First-principles data

BaCdO2 (Cmcm), start: HSE06; G0W0@HSE06 with spin-orbit coupling; theoretical band gap 3.11 eV
GaGeSe (P-3m1); HSE06 with spin-orbit coupling; theoretical band gap 0.97 eV
rhombohedral CsGeBr3 (R3m), start: r²SCAN; GW (G0W0@r2SCAN); theoretical band gap 2.76 eV
KAuF6 (R-3, #148); HSE06; theoretical band gap 4.43 eV